{"formula": "Ca2Mn4N2AsP", "sg": "Amm2", "xc": "LDA", "remark": "not the ground state", "net magnetization [μB per atom]": 0.47}
{"formula": "Zr5VAu2", "sg": "P-4m2", "xc": "r2SCAN+D3(BJ)", "remark": "not the ground state", "net magnetization [μB per atom]": 0.24}
{"formula": "BaSrCu2Cr2As4", "sg": "C222", "xc": "r2SCAN", "net magnetization [μB per atom]": 0.60}
{"formula": "VPd2Ni", "sg": "P4/mmm", "case": "fixed VPd2Au cell", "xc": "r2SCAN+rVV10", "net magnetization [μB per atom]": 0.77}
{"formula": "LiCo2Si", "sg": "Fm-3m", "case": "on the lattice of MnCo2Si", "xc": "r2SCAN-L", "net magnetization [μB per atom]": 0.00}
{"formula": "MgSm3Y2", "sg": "P4/mmm", "xc": "PBEsol", "net magnetization [μB per atom]": 3.30}
{"formula": "Co2Fe3", "sg": "C2/m", "xc": "N12", "net magnetization [μB per atom]": 2.17}
{"formula": "Mn3Pd2PtNi6", "sg": "C2/m", "xc": "HSE06", "remark": "doubtful: the cell isn't fully relaxed", "net magnetization [μB per atom]": 1.53}
{"formula": "MnZn2CoSe4", "sg": "P-42m", "case": "+0.75% uniaxial strain along [001]", "xc": "HSE06", "net magnetization [μB per atom]": 1.00}
{"formula": "Mn3ZnS2Te2", "sg": "Pm", "case": "+2.4% shear deformation between [001] and [010]", "xc": "r2SCAN+rVV10", "net magnetization [μB per atom]": 0.00}
{"formula": "HfTa2MoO6", "sg": "R3", "xc": "MS-PBEl", "net magnetization [μB per atom]": 0.00}
{"formula": "gamma′-trinickel aluminide", "xc": "WC", "remark": "doubtful: the smearing may have much effect on the result", "net magnetization [μB per atom]": 0.16, "observed": "saturation moment per atom = 0.0575 μB (L12)"}
{"formula": "Rh2AgCu3", "sg": "P4/mmm", "case": "on the lattice of Rh2AgZn3", "xc": "r2SCAN", "net magnetization [μB per atom]": 0.31}
{"formula": "TlCoF6", "sg": "R-3", "xc": "r2SCAN+rVV10", "net magnetization [μB per atom]": 0.50}
{"formula": "L12 Fe3Ga", "case": "+1% isotropic strain within the (001) plane", "xc": "LAK", "net magnetization [μB per atom]": 1.96}
{"formula": "CaMnAs", "sg": "P4/nmm", "case": "on the lattice of BaMnAs", "xc": "rVV10", "net magnetization [μB per atom]": 0.68}